Computed values

SevenNet-l3i5 (machine-learned potential) gives RuNi₂Cd (space group Fm3̄m) a C11 of 162.3 GPa, a C12 of 164.3 GPa and a C44 of 52.95 GPa.
PET-OMat-S (machine-learned potential) gives AgVP₂ (space group R3̄m) a C11 of 129.3 GPa, a C12 of 94.65 GPa, a C13 of 53.61 GPa, a C33 of 161.8 GPa and a C44 of -25.13 GPa.
GGA-PBE predicts that RuIr (space group Pm3̄m) (remark: doubtful: the cell is unstable against strain in DFT) has a C11 of -62.90 GPa, a C12 of 450.7 GPa and a C44 of 182.8 GPa.
GFN1-xTB (tight binding) predicts that NaCl-type InAs has a C11 of 296.6 GPa, a C12 of -8.13 GPa and a C44 of -6.23 GPa.
PET-OMat-S (machine-learned potential) predicts that CuInSSe (space group R3m) has a C11 of 74.70 GPa, a C12 of 93.05 GPa, a C13 of 50.97 GPa, a C33 of 120.1 GPa and a C44 of -2.42 GPa.
PET-MAD-S 1.6 (machine-learned potential) predicts that Ag₄AsH (space group R3̄m) has a C11 of 94.30 GPa, a C12 of 91.72 GPa, a C13 of 69.30 GPa, a C33 of 174.0 GPa and a C44 of -1.05 GPa.
SevenNet-l3i5 (machine-learned potential) gives Y₂InHf₂N₅ (space group R3̄m) a C11 of 261.6 GPa, a C12 of 112.5 GPa, a C13 of 40.37 GPa, a C33 of 167.2 GPa and a C44 of -30.55 GPa.
MACE-MPA-0 (machine-learned potential) gives Zn2SnO4 (space group Fd-3m) (on the lattice of Cd2SnO4) a C11 of 35.43 GPa, a C12 of 64.89 GPa and a C44 of 58.83 GPa.
PET-MAD-S 1.6 (machine-learned potential) gives TaAg3 (space group Pm-3m) a C11 of 120.6 GPa, a C12 of 126.8 GPa and a C44 of 47.55 GPa.
PBE+D3(BJ) predicts that GeSSe (space group P3m1) (remark: doubtful) has a C11 of 98.70 GPa.
PET-OMat-S (machine-learned potential) gives TaWCSi (space group R3m) a C11 of 271.8 GPa, a C12 of 143.9 GPa, a C13 of 203.7 GPa, a C33 of 292.2 GPa and a C44 of 8.32 GPa.
MACE-MPA-0 (machine-learned potential) gives Pb6ZnSe7 (space group R-3m) a C11 of 40.05 GPa, a C12 of 60.48 GPa, a C13 of 37.99 GPa, a C33 of 71.44 GPa and a C44 of 18.53 GPa.
PBEsol+D3(BJ) predicts that Ca₂ZnAs₂ (space group I4/mmm) (remark: doubtful: the cell is unstable against strain in DFT) has a C11 of 85.92 GPa, a C12 of 42.57 GPa, a C13 of 0.15 GPa, a C33 of 92.91 GPa and a C44 of -100.8 GPa.
MACE-MPA-0 (machine-learned potential) predicts that RuSi₂ (space group Fm3̄m) (on the lattice of NiSi2) has a C11 of 186.6 GPa, a C12 of 269.0 GPa and a C44 of 0.40 GPa.
EAM (force field) predicts that Ag₂CoPb (space group Fm3̄m) (remark: not the ground state) has a C11 of 94.46 GPa, a C12 of 97.20 GPa and a C44 of 24.62 GPa.
rev-vdW-DF2 predicts that PdBr₂ (space group R3̄m) (remark: doubtful: the cell is unstable against strain in DFT) has a C11 of 43.97 GPa, a C12 of 38.89 GPa, a C13 of 22.27 GPa, a C33 of 43.36 GPa and a C44 of -16.13 GPa.